LaFeGa2 in Cmcm
functional: DFT-r2SCAN
Drude plasma frequency: 2.51 eV
square root of the mean-square Fermi velocity: 3.12 ×10⁵ m/s
electrical resistivity times electron MFP: 26.7 ×10⁻¹⁶ Ω m²
minimum plasma frequency: 1.16 eV
plasma frequency along the direction where it is highest: 3.12 eV
product of resistivity and electron mean free path along the most favourable axis: 18.2 ×10⁻¹⁶ Ω m²

hexagonal AlLa<sub>3</sub>MnSe<sub>7</sub> in P6<sub>3</sub>
functional: r2SCAN+rVV10 shifted to the HSE06 gap
static index of refraction (electronic only): 2.62
electronic dielectric constant: 6.88
n(589 nm): 2.81
optical birefringence (λ → ∞): 0.009
Δn at 589 nm: 0.000
Abbe number (ν$_{d}$): 10

rhombohedral scandium hafnium telluride ScHf$_{3}$Te$_{8}$ in No. 166
functional: r2SCAN+rVV10
reflectance at 450 nm: 24 %
reflectance at 550 nm: 43 %
reflectance at 633 nm: 50 %
reflectance at 650 nm: 51 %

monoclinic Mg-Pt-Ga compound Mg$_{2}$Pt$_{2}$Ga in No. 15
functional: DFT-r2SCAN
worst-axis ρ$_{0λ}$: 36.0 ×10⁻¹⁶ Ω m²

monoclinic FrCl$_{4}$F in No. 12
functional: r2SCAN+rVV10
volume per atom: 33 Å³ per atom

orthorhombic molybdenum iron arsenide MoFeAs in No. 62
functional: DFT-r2SCAN
remark: metallic, and in good metals electrons carry most of the heat
B/G: 2.06
speed of sound (longitudinal): 5.60 km s⁻¹
transverse wave speed c$_{T}$: 3.04 km s⁻¹
average elastic wave velocity v$_{m}$: 3.39 km s⁻¹
characteristic Debye temperature Θ: 423 K
κ$_{ph}$,min: 1.1 W/mK

triclinic silver titanium fluoride AgTiF$_{6}$ in No. 2
functional: DFT-r2SCAN
dE_g/dP: -16.1 meV/GPa
calculated volume deformation potential of the band gap a$_{V}$: 0.29 eV
calculated direct band gap deformation potential ∂E$_{g}$,dir/∂ln V: 0.27 eV
d(log moment)/d(log volume): -0.04
bulk modulus: 18.0 GPa

tetragonal Cu-Au-Sn compound CuAu$_{6}$Sn in No. 123
functional: DFT-r2SCAN
electronic density of states N(E$_{F}$) with SO coupling: 0.36 per eV per atom